DFT results

According to PBEsol, ordered Al₀.₄Sc₀.₆N in C2/m has a bulk elastic modulus of 221 GPa.
According to PBEsol, K₂NaSbS₂Se₂ in Fmm2 has a bulk elastic modulus of 18 GPa.
At the PET-OMAD-S (machine-learned potential) level, LaRhGa₆ in P4/mmm shows a bulk elastic modulus of 81 GPa.
According to PBEsol, CoAg₅ in P4/mmm has a bulk elastic modulus of 131 GPa.
According to SevenNet-0 (machine-learned potential), SbPO₅ in P4/nmm has a bulk elastic modulus of 145 GPa.
According to SevenNet-0 (machine-learned potential), Zn2C in P63/mmc has a bulk elastic modulus of 73 GPa.
At the PBEsol level, Cd₂Mg₄S₅O in Cm shows a bulk elastic modulus of 62 GPa.
According to vdW-DF, Ba₂SrMgO in P4/mmm has a bulk elastic modulus of 33 GPa.